Computed values

BEEF-vdW predicts that monoclinic Sr6S5Se (space group C2/m) (remark: doubtful) has a mean electron mass of 0.43 electron masses.
LAK predicts that hexagonal NbPd3 (space group P63/mmc) has a density of states within about 0.4 eV of the Fermi level of 0.560 states/eV per atom.
r2SCAN meta-GGA gives Ga_Nb in hexagonal NbB2 (with 4.17% gallium) a lattice constant a of 3.092 Å, a lattice constant c of 3.345 Å, a mean distance from the doped site to its 12 nearest neighbours of 2.439 Å and a change in volume per atom of 0.024 %.
DFT (PBEsol) predicts that a (110)-oriented slab of GaO (ca. 9 Å thick, outermost gallium exchanged for indium) has a mean distance to the nearest neighbour of 1.918 Å, a height between the outermost atoms of 8.043 Å and a distance from a replaced site to the nearest atom of the rest of the film of 2.122 Å.
HSE06 hybrid DFT predicts that neutral B_i in hexagonal Y6PdIn2 (space group P-62m) (27 atoms per supercell) has a density of states within about 0.4 eV of the Fermi level of 0.876 states/eV per atom.
DFT (PBEsol) gives tetragonal Sc4Ru3Fe (space group I4/mmm) an energy of formation of -0.38 eV per atom.
r2SCAN+SOC predicts that a (10-11)-oriented surface of rhombohedral Pd4Ag (space group R-3m) (7.1-Å-thick slab) has a work function of 4.85 eV.
PET-OMat-S (machine-learned potential) predicts that orthorhombic Gd3Pd3CdSn2 (space group Amm2) has an energy of formation of -0.84 eV per atom.
DFT (PBEsol) gives orthorhombic In2Al2NAs3 (space group Amm2) a density of states within about 0.4 eV of the Fermi level of 0.176 states/eV per atom.
HSE06 hybrid DFT gives a (110)-oriented surface of orthorhombic RuWO5 (space group Amm2) (5.4-Å-thick slab) an electron affinity of 6.06 eV.
LDA+U gives monoclinic Mn2GeBr6 (space group C2/m) a net moment of 1.11 μB per atom.
HSE06 hybrid DFT gives LiTiPtAl (space group P4/nmm) a density of states within about 0.4 eV of the Fermi level of 0.348 states/eV per atom.
BLYP predicts that tetragonal BaMg6Al2 (space group P4/mmm) has a density of states within about 0.4 eV of the Fermi level of 0.441 states/eV per atom.
SG4 predicts that rhombohedral In5Te2Se2S (space group R3m) has a theoretical band gap of 0.00 eV.
rev-vdW-DF2 predicts that triclinic SrPb2O2BrCl (space group P-1) has a volume of 25.1 Å³ per atom.
LAK predicts that KLi3Ta4O12 (space group Im-3) has a theoretical widest gap near the Fermi level of 3.752 eV and a theoretical gap between filled and empty levels of 3.752 eV.